Ag$_{2}$CuAsS$_{4}$ (I$\bar{4}$), substitutional calcium on the silver site (site 1 of 2), 1 in 10 by PBEsol → computed electronic gap between occupied and empty levels 0.000 eV
Hf2V3Rh (R-3m), neutral V vacancy, 24-atom cell, from the pure elements by PBEsol → defect formation enthalpy ΔH$_{f}$ 2.82 eV
BaLa$_{2}$Ru$_{6}$Sb$_{6}$ (Fmmm) by PET-OMAD-S (machine-learned potential) → S-wave velocity of the polycrystalline material 2.154 km/s, Debye temperature Θ$_{D}$ from the average sound velocity 256.5 K
delta-HfN, substitutional antimony on the hafnium site, 1 in 27 by PBEsol → density of states within about 0.4 eV of the Fermi energy 0.284 states/eV per atom